We ran DFT-PBEsol on the (010) surface of Pt5Cu7 (C2/m) (8.1 Å film) and found that its E_vac − EF is 4.84 eV.
We ran r2SCAN+SOC on TaSi2C3 (110) (Cmc21, #36) (4.9 Å slab) and found that its E_vac − EF is 3.43 eV.
We ran hybrid DFT (HSE06) on La3N2S (11-20) (P-3m1, #164) (9.5 Å slab) and found that its E_vac − EF is 2.02 eV.
We ran r2SCAN+rVV10 on Sc6NiGa5 (010) (Cmmm, #65) (20.8 Å slab) (remark: doubtful: the result may have an error that comes from the set-up or the analysis) and found that its E_vac − EF is 3.94 eV.
We ran DFT (r2SCAN) on Zr3Ti3SiAs2 (10-10) (P-62m, #189) (17.9 Å slab) and found that its E_vac − EF is 3.64 eV.
When ZrNbMn2 (110) (P4/mmm, #123) (6.5 Å slab) is calculated with DFT (LDA), the E_vac − EF is 3.98 eV.
When Mg4La2PtAg (110) (Amm2, #38) (9.7 Å slab) is calculated with vdW-DF2, the E_vac − EF is 3.00 eV.
We ran DFT (r2SCAN) on CaCuBi (10-10) (P-62m, #189) (6.2 Å slab) and found that its E_vac − EF is 2.76 eV.
When V2MoRu3 (101) (P4/mmm, #123) (11.1 Å slab) is calculated with SOGGA, the E_vac − EF is 3.94 eV.
When the (110) surface of Sc5Ru4Au (P4/mmm) (9.1 Å film) is calculated with r2SCAN+SOC, the E_vac − EF is 4.03 eV.
When Ru4Ir (10-11) (R-3m, #166) (6.9 Å slab) is calculated with r2SCAN+SOC, the E_vac − EF is 4.67 eV.
When HfPdGa2 (100) (Pnma, #62) (13.0 Å slab) is calculated with hybrid DFT (HSE06), the E_vac − EF is 4.15 eV.